Simulation summary

formula  space group  case  functional  remark  result
Y2Hf3Zn2  R3m  point defect Ga_Zn (next to 4 Hf, 4 Y and 3 Zn), sublattice concentration 1/8  hybrid DFT (HSE06)  -  DOS within ~0.4 eV of EF 0.544 states/eV per atom
Ga2Sn2Bi  I4/mmm  (101) surface, 3.8-Å-thick slab  DFT (LDA)  -  work function Φ 4.45 eV
CoNi2Au3Sn6  C2/m  (100) surface, 12.7 Å film  hybrid DFT (HSE06)  -  calculated Eg 0.00 eV
elpasolite Rb2NaCrF6  -  (110) surface, 5.9-Å-thick slab  SevenNet-0 (machine-learned potential)  -  surface energy 0.39 J m⁻²
IrRh2Pt  R-3m  (11-20) surface, 5.4-Å-thick slab  vdW-DF-cx  doubtful: it includes the strain energy of another functional's geometry  surface energy 3.27 J m⁻²
CsVMo2O8  P-3m1  (10-10) surface, 9.8-Å-thick slab  hybrid DFT (HSE06)  -  conduction band minimum below the vacuum level 3.53 eV
pyrite CoS2  -  neutral point defect V_S, 24-atom supercell, Co-rich conditions  SevenNet-l3i5 (machine-learned potential)  -  E_f 0.40 eV
double perovskite Ca2CoTeO6  -  (010) surface, 5.6-Å-thick slab  hybrid DFT (HSE06)  -  mean nearest-neighbor separation 1.964 Å; slab thickness between the outermost nuclei 4.727 Å; smallest interatomic separation 1.722 Å